Calculated properties

PBEsol ΔSCF on r2SCAN+rVV10 geometries run on β-Si3N4(0001) with 6.0 NH2 and 6.0 NH per nm², surface N atom (bonded to 2 H and Si, and to Hf of the adsorbate; 0.1 Å above the adsorbate-free surface's top heavy atom) beside the adsorbed product of the step N-Hf(NH2)(NEtMe)2* + NH3 → N-Hf(NH2)2(NEtMe)* + HNEtMe (earlier: Hf(NEtMe)4 binds at N-H and loses NEtMe as HNEtMe, then NH3 replaces the grafted group's NEtMe with NH2, releasing HNEtMe), coverage 0.67 per nm² (remark: its lab check passed, but had no case like this; the product may have lower forms) finished: N 1s core ionization energy (relative to the vacuum level of the surface with no adsorbate, calibrated using one experimental peak) = 402.63 eV, N 1s relative binding energy (substrate line set to zero) = 2.07 eV
r2SCAN ΔSCF on r2SCAN+rVV10 geometries run on F/Si(100)-(2×1) (1 ML, one F per dimer atom), N atom (in N2, which has no bond to the surface; bonded to N; one of 2 alike) of reacted N2O (split into N2 (with no bond to the surface) and O (on Si)), areal coverage of 0.85 per square nanometer (remark: other products may be lower; less sure, as electrons probably drifted into a level that the hole pulls down) finished: N 1s core ionization energy (relative to the vacuum level of the surface with no adsorbate, calibrated using one experimental peak) = 408.38 eV
r2SCAN ΔSCF on r2SCAN+rVV10 geometries run on 0.5 ML O(3-fold hollow)/Mo(110)-(2×1), N atom (bonded to O and N, and to 2 Mo of the surface) of intact adsorbed N2O, areal coverage of 0.89 per square nanometer (remark: at best metastable, as a reacted form is lower) finished: BE(N 1s) relative to the Fermi edge with single-line experimental calibration = 400.51 eV
PBEsol ΔSCF on r2SCAN+rVV10 geometries run on gaseous tris(dimethylamido)aluminium (Al(NMe2)3), N atom (bonded to 2 C and Al; one of 3 alike), free molecule (remark: its lab check passed, but lacked some of these elements) finished: N 1s ionization potential (IP, relative to vacuum, aligned to one experimental line) = 403.59 eV, shift in N 1s core ionisation energy relative to nitrogen attached to 3 H in NH₃ gas = -1.93 eV